First-principles data

Within PET-OMat-S (machine-learned potential), TiNbGe₄ (F222) (remark: without LO-TO splitting) is found to have a highest zone-center phonon of 283 cm⁻¹.
Within Stillinger-Weber (force field), HgZn₂SeTe₂ (Imm2) (remark: without LO-TO splitting) is found to have a highest zone-center phonon of 301 cm⁻¹.
Within PET-MAD-S 1.6 (machine-learned potential), HfZr2CN2 (Imm2) (remark: without LO-TO splitting) is found to have a highest zone-center phonon of 576 cm⁻¹.
Within PBE, ordered InP₀.₅Sb₀.₅ (R3m) (remark: without LO-TO splitting) is found to have a highest zone-center phonon of 280 cm⁻¹.